In2TeN (Imma) was studied in r2SCAN meta-GGA, where its ΔHf equals 0.24 eV per atom.
Hf2PtNiGe2 (P-4m2) (+1% biaxial strain in the (001) plane) was studied in r2SCAN0, where its calculated lowest direct bandgap equals 1.706 eV.
fcc tantalum was studied in MACE-MPA-0 (machine-learned potential) (remark: doubtful: the cell is unstable against strain in DFT), where its elastic stiffness constant C11 equals 85.86 GPa, its elastic stiffness constant C12 equals 230.7 GPa and its elastic stiffness constant C44 equals -9.11 GPa.
tetragonal hafnium oxide was studied in DFT (PBE) (remark: doubtful), where its lowest optical phonon frequency at Γ (imaginary shown as negative) equals 22.97 cm^-1.
Within PW91, Hg₂AuBi (F4̄3m) is found to have a D(E) averaged from about 0.2 eV below to about 0.2 eV above EF of 0.535 states/eV per atom and an average Fermi velocity of 7.774 10⁵ m/s.
Within RPBE, WC-type molybdenum monocarbide (at 6 GPa) is found to have a lowest optical phonon frequency at Γ (imaginary shown as negative) of 535.7 cm^-1.
Within SevenNet-l3i5+D3(BJ) (machine-learned potential), Ta₃VN₄O₄ (Cm) is found to have a cell volume per atom of 13.3 A^3/atom.
Within DFT (PBEsol), Pb2HfTiO6 (Pmm2) (+1% biaxial strain in the (001) plane) is found to have a lowest optical phonon frequency at Γ (imaginary shown as negative) of -80.75 cm^-1.
Within DFT-LDA, Mg₃SSe₂ (P3m1) (remark: doubtful: the cell isn't fully relaxed) is found to have a me* of 0.19 m₀.
AuAg₂Cu₂In₇ (P2) (at 6 GPa) was studied in LAK, where its D(E) averaged from about 0.4 eV below to about 0.4 eV above EF equals 0.329 states/eV per atom.
Within DFT (PBEsol), HfZr₂NbO₈ (Pmm2) is found to have a cell volume per atom of 10.8 A^3/atom.
B₂NP (R3m) was studied in DFT (PBEsol) (remark: without LO-TO splitting), where its highest optical phonon frequency at Γ equals 988 cm^-1.
Cu2InScO4 (P-3m1) was studied in r2SCAN meta-GGA, where its Hill-averaged shear modulus GH equals 44.30 GPa, its isotropic Young's modulus in the Voigt–Reuss–Hill (VRH) scheme equals 120.6 GPa, its elastic stiffness constant C11 equals 206.0 GPa, its elastic stiffness constant C12 equals 77.21 GPa and its elastic stiffness constant C13 equals 108.2 GPa.
Within r2SCAN+rVV10, C15 CsBi₂ (remark: doubtful: the k-mesh, or the interpolation on it, may be too coarse) is found to have a D(E) averaged from about 0.2 eV below to about 0.2 eV above EF of 0.707 states/eV per atom.
Within PBEsol+D3(BJ), Cs6ZnSnS6 (Cm) (remark: doubtful) is found to have an orientationally averaged effective hole mass (harmonic average) of 5.545 m₀.
HfMo₂N₃ (P3̄m1) was studied in DFT (PBE), where its cell volume per atom equals 10.7 A^3/atom.